DFT results

[r2SCAN] NbPtAl2 (P4/mmm): lattice constant a = 2.918 Å, lattice constant c = 7.298 Å, density = 9.141 g/cm³, mean distance to the nearest neighbour = 2.699 Å, shortest distance from Nb to its first shell of neighbours = 2.874 Å, longest distance from Nb to its first shell of neighbours = 2.918 Å